crystal & space group & functional & calculated direct gap E_g^dir [eV] \\
\hline
CdCN2 & R-3m & HSE06 & 3.68 \\